reaction Al(EtCp)Cl* → AlCl* + (EtCp)* on Al/Co-terminated CoAl(110) / harmonic transition-state theory on r2SCAN+rVV10//rev-vdW-DF2 (remark: the same calculation in rev-vdW-DF2 missed its lab check on barriers; the slab's lower magnetic state isn't used) / log10(k1/s⁻¹), forward step, T = 200 °C 5.8 / log10(k1/s⁻¹), forward step, T = 300 °C 7.1 / log10(k1/s⁻¹), forward step, T = 400 °C 8.0 / 300 °C reverse rate constant per site at unit coverages, log10(k/s⁻¹) 8.2
ZrO2 (Pca21), Al on Zr's site, with the pure elements as reservoirs / rev-vdW-DF2 with HSE06 band edges (remark: not checked against measurements) / formation energy for EF in the middle of the band gap 3.11 eV / thermodynamically stable charge state at EF = E_VBM + Eg/2 -1 e
bare Mo(110), Cl atom (bonded to H, and to Mo of the surface) of intact adsorbed HCl, coverage 0.89 per nm² / PBEsol ΔSCF on r2SCAN+rVV10 geometries (remark: at best metastable, as a reacted form is lower) / Fermi-referenced Cl 2p3/2 XPS binding energy calibrated to a single measured peak 200.66 eV
methylated amorphous SiO2 (a model of SiOCH), with 2.8 Si-CH3 and 1.4 OH per nm², reaction [C8H17O3P]H* + Ru(EtCp)2 → [C8H17O3P]Ru(EtCp)* + EtCpH (Ru(EtCp)2 = bis(ethylcyclopentadienyl)ruthenium) at a full inhibitor layer of octylphosphonic acid (bound by OctPO3H2 + OH* → PC8H18O3* + H2O; 0.7 per nm²), 1.45 nm² cell / optB88-vdW//r2SCAN+rVV10 (remark: not checked against measurements; one patch of a glass that a learned potential made; the separated products may be too high; the slab may have a lower form) / reaction energy to the fully separated products, referenced to the separated reactants 1.70 eV